Calculated properties

SevenNet-l3i5 (machine-learned potential) predicts that the (001) surface of V11Mo (Immm) (6.3 Å film) has a surface energy of 2.57 J/m².
HISS predicts that the NZnZr2(001) surface (Cmcm, #63) (8.8 Å film) has a density of states within about 0.2 eV of the Fermi level of 0.407 states/eV per atom.